compound, symmetry, case, functional, calculated minimum direct energy gap [eV]
Sn₂Ge₃Te₅, Cm, "(010) surface plane, 6.4 Å thick", HSE, 0.666
SrScAgSSe2, Cmcm, "(110) surface, 3.8 Å film", HSE, 1.950
CdGeN2, Pna21, "(010) surface, 3.4 Å film", GGA-PBEsol, 1.602
Bi₂AlGa, I-42d, "(110) surface plane, 9.0 Å thick", HSE12, 1.096